{"formula": "CuAlCOCl4", "sg": "P-1", "case": "hole transport", "xc": "r2SCAN + spin-orbit coupling", "remark": "The holes are so heavy that they may hop rather than move in bands, which the calculation assumes", "Seebeck coefficient at 900 K (doping 1e+18 per cm³) [μV/K]": 833, "Seebeck coefficient at 900 K (doping 1e+19 per cm³) [μV/K]": 635, "Seebeck coefficient at 900 K (doping 1e+20 per cm³) [μV/K]": 436, "Seebeck coefficient at 900 K (doping 1e+21 per cm³) [μV/K]": 236}
{"formula": "BaAl2Se4", "sg": "Cccm", "case": "electrons in the conduction band", "xc": "r2SCAN + spin-orbit coupling", "Seebeck coefficient at 900 K (doping 1e+18 per cm³) [μV/K]": -602, "Seebeck coefficient at 900 K (doping 1e+19 per cm³) [μV/K]": -405, "Seebeck coefficient at 900 K (doping 1e+20 per cm³) [μV/K]": -222, "Seebeck coefficient at 900 K (doping 1e+21 per cm³) [μV/K]": -82}
{"formula": "Sc2Te3", "sg": "R-3", "case": "electrons in the conduction band", "xc": "r2SCAN + spin-orbit coupling", "remark": "The undoped crystal's own electrons and holes change the coefficient by 10 μV/K or more up to 10¹⁹ per cm³ at 300 K, up to 10²⁰ at 600 K and up to 10²⁰ at 900 K, and the second set's often at heavier doping and lower temperature too. Those values, of which some even have their sign reversed, hang on the gap, and on giving electrons and holes the same relaxation time. r2SCAN usually makes a gap too narrow. HSE06 gives these bands a gap of 0.56 eV", "Seebeck coefficient at 900 K (doping 1e+18 per cm³) [μV/K]": 99, "Seebeck coefficient at 900 K (doping 1e+19 per cm³) [μV/K]": 84, "Seebeck coefficient at 900 K (doping 1e+20 per cm³) [μV/K]": -101, "Seebeck coefficient at 900 K (doping 1e+21 per cm³) [μV/K]": -146}
{"formula": "Sr4Hf3O10", "sg": "I4/mmm", "case": "electrons in the conduction band", "xc": "r2SCAN + spin-orbit coupling", "Seebeck coefficient at 900 K (doping 1e+18 per cm³) [μV/K]": -599, "Seebeck coefficient at 900 K (doping 1e+19 per cm³) [μV/K]": -401, "Seebeck coefficient at 900 K (doping 1e+20 per cm³) [μV/K]": -212, "Seebeck coefficient at 900 K (doping 1e+21 per cm³) [μV/K]": -92}
{"formula": "Cs2SnI6", "sg": "Fm-3m", "case": "hole transport", "xc": "r2SCAN + spin-orbit coupling", "remark": "The undoped crystal's own electrons and holes change the coefficient by 10 μV/K or more up to 10¹⁸ per cm³ at 300 K, up to 10¹⁹ at 600 K and up to 10²⁰ at 900 K, and the second set's often at heavier doping and lower temperature too. Those values, of which some even have their sign reversed, hang on the gap, and on giving electrons and holes the same relaxation time. r2SCAN usually makes a gap too narrow. HSE06 gives these bands a gap of 0.64 eV", "Seebeck coefficient at 900 K (doping 1e+18 per cm³) [μV/K]": -93, "Seebeck coefficient at 900 K (doping 1e+19 per cm³) [μV/K]": -56, "Seebeck coefficient at 900 K (doping 1e+20 per cm³) [μV/K]": 215, "Seebeck coefficient at 900 K (doping 1e+21 per cm³) [μV/K]": 146}
{"formula": "Ba2SrIn2As4", "sg": "C2/m", "case": "electrons in the conduction band", "xc": "HSE06 + spin-orbit coupling", "Seebeck coefficient at 900 K (doping 1e+18 per cm³) [μV/K]": -359, "Seebeck coefficient at 900 K (doping 1e+19 per cm³) [μV/K]": -398, "Seebeck coefficient at 900 K (doping 1e+20 per cm³) [μV/K]": -216, "Seebeck coefficient at 900 K (doping 1e+21 per cm³) [μV/K]": -48}
{"formula": "ordered CaSe0.75S0.25", "sg": "P4/mmm", "case": "electrons in the conduction band", "xc": "r2SCAN + spin-orbit coupling", "Seebeck coefficient at 900 K (doping 1e+18 per cm³) [μV/K]": -640, "Seebeck coefficient at 900 K (doping 1e+19 per cm³) [μV/K]": -442, "Seebeck coefficient at 900 K (doping 1e+20 per cm³) [μV/K]": -249, "Seebeck coefficient at 900 K (doping 1e+21 per cm³) [μV/K]": -92}
{"formula": "Ag3Sn2Si3P6", "sg": "I-43m", "case": "hole transport", "xc": "HSE06 + spin-orbit coupling", "Seebeck coefficient at 900 K (doping 1e+18 per cm³) [μV/K]": 4, "Seebeck coefficient at 900 K (doping 1e+19 per cm³) [μV/K]": 100, "Seebeck coefficient at 900 K (doping 1e+20 per cm³) [μV/K]": 276, "Seebeck coefficient at 900 K (doping 1e+21 per cm³) [μV/K]": 85}